Computed values

Crystal  Space group  System  Theory  Theoretical VBM–CBM gap [eV]  expt.
Pr2O3  P-3m1  -1% uniaxial strain along [0001]  MS2  0.27  unstrained Pr2O3 (hexagonal, P-3m1): band gap = 3.8 eV